r2SCAN+D3(BJ) predicts that Hf<sub>2</sub>TaSe<sub>3</sub>Te<sub>3</sub> in P3m1, #156 has an a-axis length of 3.754 Å, a c of 19.61 Å, a density of 8.030 g/cm³, an average nearest-neighbor distance ⟨d<sub>NN</sub>⟩ of 2.735 Å, a shortest Se–neighbor distance in the first coordination shell of 2.627 Å and a distance from Se to its farthest first-shell neighbor of 2.671 Å. PBEsol predicts that CuIn<sub>3</sub>P<sub>2</sub>Se<sub>2</sub> in P-4m2, #115 has an elastic constant C<sub>44</sub> of 35.92 GPa, a Poisson's ratio (Voigt–Reuss–Hill average) of 0.319, a longitudinal acoustic velocity (polycrystalline average) of 4.363 km s⁻¹, a transverse elastic wave velocity in the polycrystal of 2.251 km s⁻¹ and a θ<sub>D</sub>^el of 257.4 K. r2SCAN+SOC predicts that La<sub>2</sub>AgAuIn<sub>2</sub>Ga<sub>4</sub> in C2, #5 (-1.6% biaxial strain in the (001) plane) has a theoretical energy band gap of 0.00 eV. rigid-ion Morse (force field) predicts that zinc metatitanate in P-1, #2 (+1% biaxial strain in the (001) plane) has a volume of 14.2 Å³ per atom. GW (G0W0 from PBEsol) gives Ba<sub>2</sub>Zn<sub>3</sub>CdO<sub>6</sub> in C2, #5 a theoretical min. direct gap of 2.345 eV. r2SCAN predicts that YZrF<sub>6</sub> in Fm-3m, #225 has an a-axis length of 8.570 Å, a density of 3.104 g/cm³, an average nearest-neighbor distance ⟨d<sub>NN</sub>⟩ of 2.109 Å, a shortest Zr–neighbor distance in the first coordination shell of 2.098 Å and a distance from Zr to its farthest first-shell neighbor of 2.098 Å. TASK gives LaBN<sub>2</sub> in R-3m, #166 (-0.75% biaxial strain in the (10-10) plane) a theoretical min. direct gap of 4.542 eV. rigid-ion Morse (force field) gives Sr3Sc2O6 in I4/mmm (+1.2% biaxial strain in the (001) plane) a volume of 15.7 Å³ per atom. HSE06 predicts that Hg<sub>3</sub>SnSeTe<sub>3</sub> in P4/mmm, #123 has a density of states within about 0.2 eV of the Fermi energy of 0.291 states/eV per atom. PBEsol predicts that Y<sub>2</sub>Ga<sub>2</sub>Se in C2/m, #12 has a volume of 21.4 Å³ per atom. PBEsol gives L12 Pt<sub>3</sub>Ag (+2.4% biaxial strain in the (001) plane) a lowest zone-center optical phonon frequency (negative if imaginary) of 104.6 cm^-1. PBEsol predicts that RaMgPH in P3m1, #156 (+1% biaxial strain in the (0001) plane) has a static dielectric constant of 15.4. PET-OMat-S (machine-learned potential) predicts that PtCoNi<sub>2</sub>Si<sub>2</sub> in P4mm, #99 has a bulk modulus of 201 GPa. HSE06 gives AcCuTeO<sub>6</sub> in P312, #149 (+1.2% shear strain between [11-20] and [0001]) (remark: without LO-TO splitting) a highest optical phonon frequency at Γ of 732 cm^-1. HSE06 predicts that Ta<sub>2</sub>SiC in Immm, #71 has a density of states within about 0.2 eV of the Fermi energy of 0.198 states/eV per atom and a mean magnitude of the group velocity on the Fermi surface of 6.658 10⁵ m/s. r2SCAN gives VTiCN in R3m, #160 a density of states within about 0.2 eV of the Fermi energy of 0.411 states/eV per atom and a mean magnitude of the group velocity on the Fermi surface of 4.365 10⁵ m/s. MACE-MPA-0 (machine-learned potential) predicts that Na<sub>5</sub>InO<sub>4</sub> in C2/m, #12 has a θ<sub>D</sub>^el of 360.1 K. PBEsol predicts that Ba<sub>2</sub>NiGe in R3m, #160 (on the lattice of Ba2PdGe) has a density of states within about 0.2 eV of the Fermi energy of 0.849 states/eV per atom, a mean magnitude of the group velocity on the Fermi surface of 2.227 10⁵ m/s, a free-carrier plasma energy averaged over all directions of 1.844 eV, an ab-plane unscreened plasma frequency of 2.199 eV, a c-axis Drude plasma frequency of 0.730 eV and a product of resistivity and electron mean free path, averaged over directions of 55.11 10⁻¹⁶ Ω m². r2SCAN+SOC predicts that Rb<sub>2</sub>BiSbO<sub>4</sub> in C2, #5 has a volume of 21.2 Å³ per atom. LDA predicts that Y<sub>2</sub>CBr<sub>2</sub> in R-3m, #166 (+3.6% shear strain between [11-20] and [0001]) has a lowest zone-center optical phonon frequency (negative if imaginary) of 80.27 cm^-1. sX-LDA predicts that Sb<sub>3</sub>S<sub>2</sub> in I4/mmm, #139 has a density of states within about 0.2 eV of the Fermi energy of 0.319 states/eV per atom. PBEsol predicts that Cs<sub>2</sub>HgTe<sub>2</sub> in I4/mmm, #139 has a static dielectric constant of 6.4. PET-MAD-S 1.6 (machine-learned potential) predicts that PdPt3Ge4 in Pm has a transverse elastic wave velocity in the polycrystal of 2.002 km s⁻¹ and a θ<sub>D</sub>^el of 263.3 K. SevenNet-l3i5 (machine-learned potential) gives Hf<sub>3</sub>TiBi<sub>2</sub>P<sub>2</sub> in P3m1, #156 a volume of 21.1 Å³ per atom.